Computed values

| Formula | Case | Method | Remark | Calculated doping-induced band gap change between the host-like band edges [eV] |
|---|---|---|---|---|
| SiGe (F-43m) with a substitutional cadmium concentration of 1.5×10²¹ cm⁻³ (6.25% of the germanium sublattice) | chemically ordered alloy, periodic neutral impurities, r2SCAN lattice of the undoped host, spin-orbit coupling neglected | TASK on r2SCAN geometries | the same calculation in HSE06 missed its lab check | -0.377 |
| rhenium-doped In2O3 (Ia-3) containing 9.5×10²⁰ cm⁻³ of substitutional Re_In (3.12% of that sublattice) | uncharged dopants in a regular array, each next to 6 oxygen atoms, r2SCAN lattice as before doping, point symmetry -3 at the dopant, SOC ignored | r2SCAN | the same calculation in HSE06 missed its lab check | 0.085 |